SCAN run on BaSrCa2Sb2O (I4mm) finished: conduction-band effective mass = 0.20 m_0
rMGGAC run on BaPtTeS6 (P312) (remark: doubtful) finished: conduction-band effective mass = 0.88 m_0
HSE run on Al7PAs4Sb2 (R3m) finished: conduction-band effective mass = 0.34 m_0
r²SCAN run on SnSe (tin selenide), ultrathin sheet (remark: doubtful: it relaxed to a cell whose proportions differ from the given one's by over 8%) finished: conduction-band effective mass = 0.20 m_0
SCAN run on AgBiTe2 (silver bismuth telluride) (I-42d) (remark: doubtful) finished: conduction-band effective mass = 0.74 m_0
LMBJ run on AgBC4P4 (P-43m) finished: conduction-band effective mass = 2.30 m_0
N12 run on Cs4TiO4 (cesium orthotitanate) (C2/m) (remark: doubtful) finished: conduction-band effective mass = 2.30 m_0
r²SCAN run on CuCNO (P63mc) finished: conduction-band effective mass = 0.64 m_0
r²SCAN run on KSbF6 (Fm-3m), +1% uniaxial strain along [001] finished: conduction-band effective mass = 1.07 m_0
HSE run on MnH12TeO9 (R3), at 3 GPa finished: conduction-band effective mass = 1.59 m_0
rVV10 run on C6H14Cl2N2O2Zn (P-1), at 6 GPa finished: conduction-band effective mass = 3.05 m_0
GGA-PBEsol run on Ba3SrNb2O9 (P-3m1), +2.25% shear strain between [0001] and [11-20] (remark: doubtful: the result may have an error that comes from the set-up or the analysis) finished: conduction-band effective mass = 0.78 m_0
r2SCAN+D3(BJ) run on C2H4O2SSe (Pc), -3% uniaxial strain along [010] finished: conduction-band effective mass = 1.06 m_0
GGA-PBEsol run on ferroelectric lithium niobate (remark: doubtful) finished: conduction-band effective mass = 1.31 m_0
HSE run on HfTi3O8 (Immm), +1.6% uniaxial strain along [100], other dimensions held finished: conduction-band effective mass = 1.03 m_0
GGA-PBEsol run on TlIF6 (R-3m), on the lattice of CsIF6 finished: conduction-band effective mass = 1.33 m_0